## 3C-SiC, Y_Si, charge state -1, free-carrier scattering neglected
HSE06 (partly with r2SCAN force constants) + T-matrix and Boltzmann transport results
remark: the same calculation in r2SCAN missed its lab check on dopants that give free carriers; the defect's scattering is probably a little low; may not be converged in the phonon mesh; from a small supercell, whose images affect the defect strongly
lattice thermal conductivity at 300 K (1e17 defects/cm³): 535 W/(m K)
lattice thermal conductivity at 300 K (1e18 defects/cm³): 500 W/(m K)
lattice thermal conductivity at 300 K (1e19 defects/cm³): 391 W/(m K)
lattice thermal conductivity at 300 K (1e20 defects/cm³): 204 W/(m K)